DFT results

| Compound | Space group | Case | Theory | Remark | Result |
|---|---|---|---|---|---|
| B2PAs(110) surface | I-42d, no. 122 | 8.2 Å film | HSE06 | - | mean distance to the nearest neighbour 1.950 Å; distance between the film's outermost nuclei 6.981 Å; shortest distance between two atoms 1.900 Å |
| ordered In0.2Al0.8P0.8As0.2 | Imm2, no. 44 | neutral Al vacancy (V_Al) (site 2 of 4), 30-atom cell | r²SCAN | doubtful: the moment doesn't fit the electron count, so bands are partly filled on this k-mesh | net spin moment of the cell 2.292 μB; largest spin moment on one atom 0.368 μB |
| La2Pt3Zn4In | P-4m2, no. 115 | - | r²SCAN | - | density of states within about 0.4 eV of the Fermi level 0.527 states/eV per atom |
| La2Ir4NiGe3 | P-4m2, no. 115 | Pt at the Ir position (Pt_Ir) (site 2 of 3), 1 in 12 | HSE06 | - | density of states within about 0.4 eV of the Fermi level 0.443 states/eV per atom |
| Sr3Pd2As3(110) surface | Cmcm, no. 63 | 8.1 Å film | PBEsol | - | density of states within about 0.2 eV of the Fermi level 0.589 states/eV per atom |
| TiSi2-type titanium digermanide(110) surface | - | 6.5 Å film | HSE06 | - | work function 4.6 eV |
| ordered GaAs0.8Sb0.2 | Cm, no. 8 | Al at the Ga position (Al_Ga) (site 2 of 5), 1 in 15 | AM05 | doubtful: it includes the strain energy of another functional's geometry | substitution energy -0.1 eV |
| TaRe3S4Te4 | R3m, no. 160 | Sb at the Te position (Sb_Te) (next to 3 Re), 1 in 16 | HSE06 | - | density of states within about 0.4 eV of the Fermi level 0.287 states/eV per atom |